First-principles data

Compound  Symmetry  Case  Method  Remark  Result
MgPd2Cu  Fm-3m  -  MACE-MPA-0 (machine-learned potential)  -  bulk elastic modulus 116 GPa
NaPS2  C2/c, no. 15  -  DFT-PBEsol  doubtful  lowest zone-center optical phonon frequency (negative if imaginary) -37.46 1/cm
IrAl7  Cmmm  -  SG4  -  calculated E_gap 0.0 eV
scandium gold oxide (ScAuO2)  P63/mmc, no. 194  under biaxial strain of +0.5% in the (0001) plane  DFT-PBEsol  -  direction-averaged hole mass mh (harmonic mean) 0.622 mₑ; ΔE vs. the undeformed cell 0.376 meV atom⁻¹; mean biaxial stress (tension positive) 1.055 GPa
Cd3Y6Al2In intermetallic  Immm, no. 71  -  DFT-r2SCAN  -  ρ_calc 5.692 g/cm^3; ⟨dNN⟩ 3.175 Å; lattice parameter along the a axis 5.224 Å; lattice parameter b 7.405 Å; lattice constant c 15.68 Å; mean Cd-site bond distance (CN = 8) 3.202 Å
MgCd3Se2Te2  Amm2, no. 38  -  PET-MAD-S 1.6 (machine-learned potential)  -  average volume per atom 31 Å^3/atom
PbGeSiN4  Imma, no. 74  constrained to the SnGeSiN4 lattice  M05  -  calculated direct band gap 2.800 eV
La2Ag3In intermetallic  Cm, no. 8  -  DFT-r2SCAN  -  ρ_calc 7.828 g/cm^3; ⟨dNN⟩ 2.956 Å; lattice parameter along the a axis 10.91 Å; lattice parameter b 4.821 Å; lattice constant c 7.506 Å; ∠(a, c) of the conventional cell 129.7 °
MgLi2SiTe4  I-42m, no. 121  -1% [100] uniaxial strain  r²SCAN+SOC  -  average volume per atom 30 Å^3/atom
CdZn4Se4Te  Imm2, no. 44  -  MACE-MPA-0+D3(BJ) (machine-learned potential)  without LO-TO splitting  top zone-centre optical mode 231 1/cm
Mg2RuGa intermetallic  Imm2, no. 44  -  DFT-HSE06  -  calculated E_gap 0.0 eV
Cs2Cd2SSe2  C2/m, no. 12  under biaxial strain of +2% in the (100) plane  DFT-HSE06  without LO-TO splitting  top zone-centre optical mode 326 1/cm